First-principles data

Calculations on B on Si's site next to interstitial Na in α-quartz SiO2 (space group P3221) (in its lowest form at each charge) with HSE (remark: the supercell may bias an open shell's anisotropy; not checked against measurements) yield a rate of change of the formation energy with equibiaxial tensile strain in (001), charge +1, Fermi level at the top of the valence band of -49 meV/%, a minimum ∂E_form/∂ε over orientations, uniaxial tension along [100] with lateral relaxation, charge state +1, Fermi level at E_v of -80 meV/% and a formation energy change per unit tensile strain under [100] uniaxial stress, highest value over orientations, q = +1, E_F at the valence band maximum of 29 meV/%. Calculations on an Y-for-Hf substitution complexed with a W-for-Hf substitution (Y_Hf–W_Hf) in monoclinic HfO2 (space group #14) (in its lowest form at each charge) with r²SCAN (remark: the supercell may bias an open shell's anisotropy; not checked against measurements) yield a rate of change of the formation energy with equibiaxial tensile strain in (001), charge -1, Fermi level at the top of the valence band of -112 meV/% and a dE_f/dε (uniaxial stress ∥ [100], tensile ε > 0, q = -1, E_F = E_VBM) of -75 meV/%. With r²SCAN, we obtain for a F-for-O substitution complexed with a C-for-O substitution (F_O–C_O) in α-Al2O3 (space group #167) (in its lowest form at each charge) (remark: the pair may not be bound; the supercell may bias an open shell's anisotropy; not checked against measurements) a rate of change of the formation energy with equibiaxial tensile strain in (001), charge +2, Fermi level at the top of the valence band of -78 meV/%, a minimum ∂E_form/∂ε over orientations, uniaxial tension along [100] with lateral relaxation, charge state +2, Fermi level at E_v of -41 meV/% and a formation energy change per unit tensile strain under [100] uniaxial stress, highest value over orientations, q = +2, E_F at the valence band maximum of -4 meV/%.